Calculated properties

OH-terminated amorphous SiO₂ (4.1 OH nm⁻²), (cyclopentadienyl)tris(dimethylamido)hafnium adsorbed on a full inhibitor layer of benzotriazole (bound by benzotriazole + OH* → C6H4N3* + H2O; 2.1 per nm²), less one molecule per cell,, 1.45 nm² supercell, gas pressure 10 Pa
functional: transition-state theory on optB88-vdW//r²SCAN+rVV10
remark: not checked against measurements; one patch of a glass that a learned potential made; the reference layer relaxed to a lower form; the slab has a lower form; with estimated vibrations
log10 of the fractional coverage of physisorbed or chemisorbed intact molecules in equilibrium with the gas at 250 °C, not counting reactions: -4.0

amorphous Si₃N₄ surface with 4.3 NH₂ nm⁻² and 4.3 NH nm⁻², Mo(CO)6 adsorbed on a full inhibitor layer of benzotriazole (bound by benzotriazole + NH2* → C6H4N3* + NH3; 3.4 per nm²), 1.16 nm² supercell, gas pressure 10 Pa
functional: transition-state theory on rev-vdW-DF2//r²SCAN+rVV10
remark: not checked against measurements; one patch of a glass that a learned potential made; the slab has a lower form; with estimated vibrations
log10 of the fractional coverage of physisorbed or chemisorbed intact molecules in equilibrium with the gas at 250 °C, not counting reactions: -8.5

clean Ru(0001), MoCl5 adsorbed on a full inhibitor layer of ethanol (bound by EtOH → C2H5O* + ½ H2; 5.7 per nm²), 1.57 nm² supercell, gas pressure 10 Pa
functional: transition-state theory on r²SCAN+rVV10
remark: not checked against measurements; it binds more strongly between the inhibitors; the adsorbed precursor is ionized, so this holds only at about one per cell; with estimated vibrations
log10 of the fractional coverage of physisorbed or chemisorbed intact molecules in equilibrium with the gas at 400 °C, not counting reactions: -0.8

clean W(110), (cyclopentadienyl)tris(dimethylamido)hafnium adsorbed on a full inhibitor layer of ethanol (bound by EtOH → C2H5O* + ½ H2; 6.7 per nm²), less one molecule per cell,, 1.48 nm² supercell, gas pressure 10 Pa
functional: transition-state theory on r²SCAN+rVV10
remark: not checked against measurements; the reference layer relaxed to a lower form; with estimated vibrations
log10 of the fractional coverage of physisorbed or chemisorbed intact molecules in equilibrium with the gas at 250 °C, not counting reactions: -8.4

amorphous Al2O3 with 7.2 OH per nm², carrying the product of MoCl5 → MoCl4* + Cl* (with one of the surface's O pulled off it and onto the Mo in the product's settled form, so that the unit has no bond to the surface), H2 adsorbed, 1.11 nm² supercell, gas pressure 10 Pa
functional: transition-state theory on rev-vdW-DF2//r²SCAN+rVV10
remark: not checked against measurements; one patch of a glass that a learned potential made; the precursor's own reaction is doubtful; the slab has a lower form
log10 of the fractional coverage of physisorbed or chemisorbed intact molecules in equilibrium with the gas at 250 °C, not counting reactions: -7.0